| formula | space group | system | method | remark | effective energy of formation of the defect at 300 °C, stoichiometric crystal [eV] |
|---|---|---|---|---|---|
| Al₆Re | Cmcm, #63 | Reᵢ | RPBE | not checked against measurements | 2.67 |